HSE06 run on ZrTi2Nb2N5 in I4mm finished: theoretical band gap = 0.00 eV
r2SCAN run on RhTeS2(11-20) surface in R-3m, no. 166, 7.1 Å thick finished: theoretical band gap = 0.00 eV
HSE06 run on Ba5Ca in P4/mmm, no. 123 finished: theoretical band gap = 0.00 eV
LDA run on Mg4Ag3Sn(11-20) surface in R-3m, no. 166, 11.8 Å thick finished: theoretical band gap = 0.00 eV
HSE12s run on NiAs-type nickel polonide(10-10) surface, 7.2 Å thick finished: theoretical band gap = 0.00 eV
PBEsol run on CaSc4Ni5 in P4/mmm, no. 123 finished: theoretical band gap = 0.00 eV
HSE06 run on BaPdP in P63/mmc, (11-20) surface, 10.4 Å film finished: theoretical band gap = 0.00 eV
HSE06 run on Sr3GeO in Imma, no. 74 finished: theoretical band gap = 0.58 eV
PBEsol run on NbCo6Al5(010) surface in Cmmm, no. 65, 6.1 Å thick finished: theoretical band gap = 0.00 eV
LDA run on NbS2 (niobium disulfide) in R-3m, no. 166, isolated sheet, layer count 1 finished: theoretical band gap = 0.00 eV; vs measured: bulk NbS2 (2H, P63/mmc): band gap = 0 eV (a metal, no gap)
PBEsol run on Fr5AuBr4(100) surface in I4/mmm, no. 139, 10.3 Å thick finished: theoretical band gap = 2.64 eV
HSE06 run on Al2Cu, film with its surfaces parallel to the (010) planes, approximately 8 Å thick, {110} in cubic notation finished: theoretical band gap = 0.00 eV